Compound, Case, Functional, Remark, Result
gas-phase dissociative electron attachment e⁻ + TeMeCl → TeCl + CH3⁻, -, r²SCAN-D4//ωB97X-D3(BJ), not checked against measurements, thermochemical threshold at 0 K 2.17 eV
F on O's site in amorphous Ga-Zn oxide (Ga:Zn = 1:5), "at an O site originally bonded to Zn at 1.82 Å, Zn at 2.05 Å, Zn at 2.12 Å, Zn at 2.18 Å, Fermi level at the conduction band minimum, against ½F2 and ½O2", r²SCAN, a learned potential made the glass; not checked against measurements; one site in one model, "defect formation energy, q = +1 -0.92 eV"